crystal, symmetry, case, theory, result
sodium bismuth fluoride (NaBiF4), P4/mmm, -, SCAN, formation energy -2.69 eV/atom
Na3LiSr2O4, Cm, "(100) biaxial strain, ε = -1%", r2SCAN+D3(BJ)-ATM, mean electronic relative permittivity 3.111; long-wavelength refractive index (mean over directions) 1.764
stannic chloride (SnCl4), I-42m, -, rVV10, volume 29.5 Å³/atom
TaVWRu, P4mm, [110] axis strained uniaxially by -3%, PET-MAD-S 1.6 (machine-learned potential), lowest optical phonon at the zone centre (negative if imaginary) 122.0 cm⁻¹
GdSeF, P4/nmm, -, SevenNet-l3i5+D3(BJ) (machine-learned potential), formation energy -2.97 eV/atom
ZrRuPdGa, F-43m, -, PET-OMat-S (machine-learned potential), lowest optical phonon at the zone centre (negative if imaginary) 128.9 cm⁻¹
SrRhGa, P4/nmm, "(001)-plane biaxial strain: +1.5%, cell clamped out of plane", HISS, "density of states within about 0.2 eV of the Fermi level 0.137 states/eV per atom; energy relative to the unstrained cell 5.203 meV/atom; mean in-plane stress, positive in tension 2.289 GPa"
VCu3Zn2, P4/mmm, -, MACE-MPA-0 (machine-learned potential), volume 12.8 Å³/atom
Cu2CdSnSe2S2, Fmm2, -, MACE-MPA-0 (machine-learned potential), bulk modulus 55 GPa
Cd4Se2STe, Pm, -, HISS, volume 29.1 Å³/atom
LiC2N3, Cmcm, -, MACE-MPA-0+D3(BJ) (machine-learned potential), bulk modulus 33 GPa
Ca2CrSbO6, C2/m, -, DFT-PBEsol, calculated band gap 0.71 eV
CrW2Ni9, P-3m1, -, MACE-MPA-0 (machine-learned potential), shear modulus (Hill average) 75.11 GPa; Young's modulus (Hill average) 200.1 GPa; highest zone-centre vibration of the computed cell 235.2 cm⁻¹; energy of mixing from CrNi3 and WNi3 in the Pm-3m structure -26.98 meV/atom; Poisson's ratio (Hill average) 0.332; longitudinal speed of sound in a polycrystal 5.189 km/s
In5P2As2Sb, Cm, [100] axis strained uniaxially by +1.6%, DFT-HSE06, calculated band gap 0.35 eV
ordered Ta0.5Nb0.5, Fd-3m, -, DFT-PBEsol, formation energy 0.00 eV/atom
Sr2HfSnO6, C2/m, -, DFT-PBEsol, static dielectric constant 23.7